Computed values

Pt4SiGe3 (space group Pm), +1% biaxial strain in the (100) plane by r2SCAN meta-GGA -> a 5.694 Å, b-axis length 3.708 Å, unit cell dimension c 6.162 Å, mass density 13.10 g cm⁻³, average nearest-neighbor distance 2.462 Å, minimum distance from Pt to its nearest neighbors 2.391 Å
TaCo (space group P4/nmm) by GGA-PBEsol -> N(E) within ~0.2 eV of EF 1.217 states/eV per atom, average Fermi velocity 2.668 10⁵ m/s